Calculated properties

- monoclinic Ni₅PdIrCoSi₈ in No. 6: LAK (remark: doubtful: it includes the strain energy of another functional's geometry) energy of mixing from CoPd2Ni5Si8 and CoIr2Ni5Si8 in the Pm structure -3.075 meV/atom